RhCl(CO)₂* + AlH₂* → Rh(CO)₂* + AlH₂Cl* on Rh(111) / harmonic transition-state theory on optB88-vdW//rev-vdW-DF2 (remark: the same calculation in rev-vdW-DF2 missed its lab check on barriers; a bond is so stretched that an adsorbate may be little more than its pieces; the barrier may be far too high, as the path may not begin at the reactant's lowest pose; only an estimate, as no saddle converged; further bonds break past the saddle) / log10 of the forward rate constant in s⁻¹ (200 °C, per site at unit coverages): 6.9 / log10 of the forward rate constant in s⁻¹ (300 °C, per site at unit coverages): 7.9 / log10 of the forward rate constant in s⁻¹ (400 °C, per site at unit coverages): 8.6 / log10 of the backward rate constant in s⁻¹ (300 °C, per site at unit coverages): 1.2
tetragonal zirconia, Ag at an interstitial site, under the most favourable growth conditions for the dopant, Δμ_Ag = 0 eV relative to the elemental phase / r2SCAN with HSE06 band edges (remark: a lower state may be missing; not checked against measurements) / formation energy with Fermi level at valence band top (charge +3): -1.07 eV / formation energy with Fermi level at valence band top (charge +2): 0.43 eV / formation energy with Fermi level at valence band top (charge +1): 1.95 eV / formation energy with Fermi level at valence band top (charge 0): 7.17 eV / formation energy with Fermi level at valence band top (charge -1): 12.04 eV / formation energy with Fermi level in mid gap: 4.80 eV
Mo(OH) adsorbed on Mo/Si-terminated tetragonal MoSi2(110) / rev-vdW-DF2 / net Bader charge on the adsorbate: 0.06 e / work function change on adsorption (one adsorbate per 1.25 nm²): 0.20 eV / highest harmonic wavenumber of the adsorbate: 3700 cm-1
oxygen vacancy near the a-Al₂O₃/a-InGa₃Zn₂O₈ interface, 2.6 Å from interface 1 in a-InGa₃Zn₂O₈, coordinated by 1 Ga and 2 Zn / HSE06 (remark: one site in one model; includes a wider rearrangement of the stack; not converged with the cell's size; a lower structure may be missing; this method missed its lab check) / effective correlation energy U (charge +1): -1.16 eV
clean Mo(110), bis(tert-butylimido)bis(dimethylamido)molybdenum adsorbed on a full inhibitor layer of pyridine (bound by pyridine → C5H4N* + ½ H2; 4.6 per nm²), 10 Pa gas pressure, 1.54 nm² cell / transition-state theory on optB88-vdW//r2SCAN+rVV10 (remark: not checked against measurements; with estimated vibrations) / log10 of the equilibrium fractional coverage by the intact molecule, ignoring reactions (250 °C): -7.2
Ge DB (Si3≡Ge•) near the relaxed-Si₀.₇₅Ge₀.₂₅(001)/SiO₂ interface, 0.5 Å into the Si0.75Ge0.25 from interface 2, total charge 0, reaction: Ge• + H2 → Ge-H + H / RPBE + transition-state theory with a kT/h prefactor (remark: one path at one site in one model; the released atom ends up bonded, not free; the same calculation in HSE06 missed its lab check) / log10 of the zero-point-corrected reverse rate per second (at 125 °C): 4.8 / log10 of the zero-point-corrected reverse rate per second (at 400 °C): 8.4
alpha-alumina, N at the O position, uncharged, 1 unpaired spin per defect, 1×10^20 defects per cm³, mean over directions / r2SCAN + T-matrix and Boltzmann transport (remark: this method missed its lab check; leaves out scattering by the defect's spin or reorientation) / reduction of the lattice thermal conductivity at 300 K: 2.8 % / added thermal resistivity at 300 K: 0.74 m K/kW
rhodium aluminide (RhAl) (space group Pm3̄m), freestanding 2.95-nm-thick (110)-oriented thin film, conduction along [11̄0] at 300 K, 14 atomic planes thick / RPBE on rescaled r2SCAN geometries (remark: not checked against measurements) / ballistic conductance per width (Fermi level shifted by -0.2 eV): 13.2 G₀/nm / ballistic conductance per width (Fermi level shifted by -0.1 eV): 13.3 G₀/nm / ballistic conductance per width (Fermi level shifted by +0.1 eV): 15.4 G₀/nm / ballistic conductance per width (Fermi level shifted by +0.2 eV): 18.5 G₀/nm
cleavage of the NbF₄(OH₂)–F bond in gas-phase NbF₅(OH₂) / r2SCAN-D4//ωB97X-D3(BJ) (remark: not checked against measurements) / bond dissociation energy at 0 K: 5.63 eV
amorphous multicomponent oxide with In, Ga and Zn cations in a mole ratio of 1:1:2, O atom (neighbours Ga at 1.87 Å (which has 4 O), Zn at 1.96 Å (4 O), Zn at 1.99 Å (4 O), Zn at 2.12 Å (4 O); 3.94 Å from the defect) at an O vacancy (charge +2; the missing O was bonded to 2 In and 2 Zn; nearest metals In at 2.0 Å, Zn at 2.4 Å, In at 2.5 Å, Zn at 3.2 Å and Zn at 3.3 Å) / LAK on r2SCAN geometries (remark: such values missed their lab check; a learned potential made the glass; includes a lasting rearrangement of the glass) / quadrupole coupling C_Q of ¹⁷O: -2.73 MHz / field-gradient asymmetry η: 0.56
gas-phase ion-pair formation e⁻ + MoOCl(OEt) → MoO(OEt)⁺ + Cl⁻ + e⁻ / r2SCAN-D4//ωB97X-D3(BJ) (remark: not checked against measurements) / thermochemical threshold energy at 0 K: 8.44 eV
non-crystalline InGaZnO₄, O atom (neighbours Zn at 2.01 Å (which has 5 O), In at 2.08 Å (5 O), In at 2.16 Å (5 O), Ga at 2.16 Å (4 O); 2.57 Å from the defect) at an O vacancy holding one H (charge +1; as H on metal; the missing O was bonded to 1 In, 2 Ga and 1 Zn; nearest metals Ga at 1.9 Å, Zn at 2.1 Å, In at 2.3 Å, Ga at 2.5 Å and Ga at 2.9 Å) / LAK on r2SCAN geometries (remark: such values missed their lab check; a learned potential made the glass) / quadrupole coupling C_Q of ¹⁷O: -1.81 MHz / field-gradient asymmetry η: 0.24
gas-phase EI fragmentation pathway GeClBr₃ + e⁻ → GeBr₃ + Cl⁺ + 2e⁻ / B2GP-PLYP-D3(BJ)//ωB97X-D3(BJ) (remark: not checked against measurements) / thermochemical threshold energy at 0 K: 16.51 eV
the reaction SiH3I* → SiH3* + I* on Si-terminated PtSi(011) (axes b < a < c) / r2SCAN+rVV10//rev-vdW-DF2 (remark: not checked against measurements) / reaction energy (each species adsorbed separately): -1.60 eV
W(110)–monoclinic HfO₂(010)–W(110) junction with O added at an areal density of 5.6 nm⁻², W atom (bonded to 2 O at 2.11 to 2.18 Å and 7 W at 2.64 to 3.23 Å; in the electrode's outer plane) in a stack / r2SCAN ΔSCF (remark: atoms' shifts narrowly missed their lab check; one small model of the interface) / core-level W 4f7/2 binding energy (from the Fermi level, calibrated to one measured line): 31.31 eV / core-level W 4f binding-energy shift (relative to the mean line inside the electrode): 0.22 eV
Lu-doped wurtzite AlN with Lu on 33.3% of cation sites, (0001)-oriented film at +3% biaxial strain, single Al₃₂Lu₁₆N₄₈ special quasirandom structure, monodomain / r2SCAN+rVV10 (remark: not checked against measurements) / piezoelectric constant e33: 2.92 C/m² / piezoelectric constant e31: -0.67 C/m² / piezoelectric constant e15: -0.11 C/m² / piezoelectric constant e31,f of a clamped film: -2.56 C/m²